## MnNi3Zn2 [P-3m1]
MACE-MPA-0 (machine-learned potential) results
cell volume per atom: 12.2 Å^3/atom